DFT results

According to r2SCAN, Ce1 Pt2 Sn2 Th1 (P-4m2, no. 115) has a V/N of 25.6 Å^3/atom.